Computed values

| formula | system | functional | remark | distance from O to its nearest bonded Ti neighbour [angstrom] | longest O–Ti bond length [angstrom] | d(H···A) of the H-bond accepted from N [angstrom] |
|---|---|---|---|---|---|---|
| O/TiN(111) (1 ML in bulk-continuation N sites, 1/3 of the O present as OH) | surface O atom (bonded to 3 Ti; accepting an H bond from N; 0.1 Å below the adsorbate-free surface's top heavy atom; one of 3 alike) beside reacted Hf(NMe2)4 (turned into C8H27HfN4 (with H3 from the slab, on O)), at a coverage of 0.62/nm² | r2SCAN+rVV10 | an idealized termination; other products may be lower | 2.00 | 2.03 | 1.42 |